First-principles data

| compound | space group | functional | computed band-gap energy [eV] |
|---|---|---|---|
| CrPtPbO₆ | P3̄1c | DFT-HSE06 | 1.38 |
| YSeO₃F | P2₁/c | DFT-HSE06 | 5.84 |
| Bi₂Ba₃Na₃As | P6̄2m | DFT-HSE06 | 0.89 |
| ZnCo₂ | P3̄m1 | DFT-HSE06 | 0.00 |